Simulation summary

1. Nb diffusion along the Σ5 (210)[001] symmetric tilt grain boundary in fcc Ir: DFT-r2SCAN (remark: this method missed its lab check) Q along [001] (formation + migration) 2.98 eV
2. Si diffusion along the Σ9 (114)[1-10] symmetric tilt grain boundary in fcc Rh: DFT-r2SCAN (remark: this method missed its lab check) Q along [1-10] (formation + migration) 1.98 eV, Q along [22-1] (formation + migration) 2.17 eV, activation energy in the easiest direction minus the bulk value -0.88 eV, Qgb,min − Q_bulk + E_seg -1.28 eV